{"formula": "IrO2", "sg": "#136", "case": "interstitial C atom, other low-lying configuration, C substitutes for a kicked-out O, 1 O nearest neighbours, distorted O sublattice, 0.46 Å off the nearest ideal O site", "xc": "r2SCAN+rVV10 on rescaled r2SCAN geometries", "remark": "not checked against measurements", "energy above the r2SCAN most stable configuration, 1-fold O-coordinated C with host O shifted from its lattice positions, ZPE not included [eV]": 0.12}
{"formula": "Ni3Si", "sg": "#221", "case": "interstitial Ar atom, alternative low-energy site, Ar kicks out a host Si atom and occupies its site, coordinated by 10 Ni and 2 Si, 0.53 Å from the nearest ideal Si position, with host Si displaced off-lattice", "xc": "RPBE on rescaled r2SCAN geometries", "remark": "not checked against measurements; the lowest interstitial has a host atom off its site, which may take a high barrier to reach; the small cell strains the interstitial, raising its energy", "ΔE vs. r2SCAN ground-state site (Ar coordinated by 11 Ni + 1 Si, one Si relocated to the Ni sublattice, off-site host Ni), excl. ZPE [eV]": 0.00}
{"formula": "VSi2", "sg": "#180", "case": "interstitial He atom, another low-lying configuration, helium surrounded by 2 vanadium and 2 silicon atoms, 1.50 Å from the nearest silicon position in the pristine host", "xc": "r2SCAN meta-GGA", "remark": "not checked against measurements", "energy relative to the most stable r2SCAN site (He with 1 V and 2 Si neighbors) excluding zero-point energy [eV]": 0.06}
{"formula": "MoSi2", "sg": "I4/mmm", "case": "interstitial Cl, another low site, Cl takes a site of Si and pushes that atom out, Cl next to 5 Mo and 5 Si, host Si displaced off the lattice sites, 0.22 Å from the nearest ideal Si site", "xc": "r2SCAN+rVV10 on rescaled r2SCAN geometries", "remark": "not checked against measurements", "energy relative to the most stable r2SCAN site (Cl with 2 Mo and 6 Si neighbors) excluding zero-point energy [eV]": 0.09}
{"formula": "Mo2C", "sg": "#60", "case": "interstitial O atom, a further low-energy site, O surrounded by 4 Mo and 3 C, offset 1.54 Å from the closest undisplaced Mo position", "xc": "PBEsol on rescaled r2SCAN geometries", "remark": "not checked against measurements; the lowest interstitial has a host atom off its site, which may take a high barrier to reach", "energy above the r2SCAN most stable configuration, 4-fold Mo-coordinated O with host C shifted from its lattice positions, ZPE not included [eV]": 0.12}
{"formula": "Ni2Al3", "sg": "P-3m1", "case": "interstitial B, another low site, B next to 3 Ni and 4 Al, host Al displaced off the lattice sites, 1.22 Å from the nearest ideal Al site", "xc": "r2SCAN meta-GGA", "remark": "not checked against measurements; the lowest interstitial has a host atom off its site, which may take a high barrier to reach", "energy above the r2SCAN ground-state configuration (B coordinated by 8 Al and 3 Ni, host Ni displaced from its lattice position, ZPE not included) [eV]": 0.14}
{"formula": "Mo3Si", "sg": "#223", "case": "interstitial S atom, a further low-energy site, S surrounded by 1 Si and 4 Mo, offset 1.33 Å from the closest undisplaced Si position", "xc": "r2SCAN meta-GGA", "remark": "not checked against measurements", "ΔE vs. r2SCAN ground-state site (S coordinated by 1 Si + 4 Mo, off-site host Si), excl. ZPE [eV]": 0.06}
{"formula": "TaSi2", "sg": "#180", "case": "interstitial Cl atom, a further low-energy defect structure, host Si shifted out of lattice positions, 5 Si and 2 Ta around the Cl atom, which lies 0.87 Å from the closest ideal Si site", "xc": "r2SCAN+rVV10 on rescaled r2SCAN geometries", "remark": "not checked against measurements", "ΔE vs. r2SCAN ground-state site (Cl coordinated by 6 Si + 2 Ta, off-site host Si), excl. ZPE [eV]": 0.06}
{"formula": "Ta2C", "sg": "P-3m1", "case": "interstitial B, another low site, B takes a site of C and pushes that atom out, B next to 6 Ta and 1 C, host C displaced off the lattice sites, 0.11 Å from the nearest ideal C site", "xc": "r2SCAN+rVV10 on rescaled r2SCAN geometries", "remark": "not checked against measurements", "energy relative to the most stable r2SCAN site (B with 6 Ta and 2 C neighbors) excluding zero-point energy [eV]": 0.01}